Calculated properties

TASK run on rhombohedral KTaO2 (R3m, #160) finished: theoretical Eg^dir − Eg (TASK) = 0.00 eV
phonons at Γ and the response to a field (r2SCAN+rVV10) run on tetragonal HgAsP (P4_12_12, #92), temperature: 600, bands: hse06, carriers: holes, doping: 19 finished: ε_static as supplied to AMSET = 19.6, effective polar optical phonon energy ħω_po = 9 meV
r2SCAN+rVV10 run on trigonal InAl2Sb3 (P3m1, #156), (11-20) surface plane finished: ionization energy = 4.99 eV
DFT-HSE06 run on rhombohedral TlOH (R3m, #160) finished: theoretical band gap = 2.45 eV
DFT-r2SCAN run on tetragonal BaNi2P8 (I4/mmm, #139), (0 0 1) surface plane, spin polarization neglected (remark: perhaps lowered by a distortion) finished: surface energy per unit area = 0.29 J/m²
Boltzmann equation in PET-MAD, on a structure that the potential relaxed and DFT didn't run on tetragonal BeB2S4 (I-42m, #121), temperature: 300 finished: off-diagonal fraction κOD/κL at 300 K (phonon Boltzmann transport, MLFF) = 0.31 %, relative contribution of four-phonon processes to the scattering of heat-carrying modes at 300 K, from the Boltzmann transport equation with a machine-learned potential = 2.1 %, MFP below which phonons contribute 50% of κ_lat at 300 K (ML potential, BTE) = 140.1 nm, κph(300 K) along a from Boltzmann transport with a machine-learned force field = 77.50 W/m-K, κL along b at 300 K (BTE, MLIP) = 77.50 W/m-K, lattice thermal conductivity κL in the c direction at 300 K from the phonon BTE with a machine learning interatomic potential = 45.69 W/m-K
DFT-r2SCAN run on monoclinic LiZr3TaN6 (C2, #5) finished: K0 = 192 GPa
DFT-HSE06 run on SnTe (Pnma) finished: theoretical direct band gap = 0.94 eV; vs observed: SnTe (NaCl type, Fm-3m): band gap = 0.18 eV (300 K)